At the HSE06 ΔSCF on r2SCAN+rVV10 geometries level, a surface Cl atom (bonded to In of the adsorbate; 1.5 Å above the adsorbate-free surface's top heavy atom) beside reacted InMe3 (split into CH3ClIn (with Cl from the slab, on Si) and C2H6 (with no bond to the surface)) on Si0.5Ge0.5(100)-(2×1) slab whose dimer atoms each carry one Cl (at a coverage of 0.82/nm²) (remark: its lab check passed, but had no case like this; one random arrangement of the alloy; other products may be lower) shows an E_B(Cl 2p3/2) (adsorbate-free surface E_vac = 0, calibrated to one experimental line) of 203.25 eV.
At the r2SCAN ΔSCF on r2SCAN+rVV10 geometries level, a Cl atom (in AlCl2; bonded to Al) of reacted AlCl3 (split into AlCl2 (on Hf and O) and Cl (on Hf)) on clean monoclinic HfO2(001) slab (at a coverage of 0.95/nm²) (remark: its lab check passed, but had no case like this; the surface is metastable, as it has a lower form; other products may be lower) shows an E_B(Cl 2p3/2) (adsorbate-free surface E_vac = 0, calibrated to one experimental line) of 204.00 eV.